First-principles data

According to r2SCAN on rescaled PBEsol geometries, a freestanding 0.79-nm-thick (0001)-oriented thin film of cobalt [P6_3/mmc, No. 194] (4 atomic layers, with 9.6 O atoms/nm² adsorbed in an ordered layer on the top face) (remark: not checked against measurements) has an energy of adsorption per oxygen atom from 1/2 O2, negative when bound, neglecting zero-point vibrations of -2.35 eV.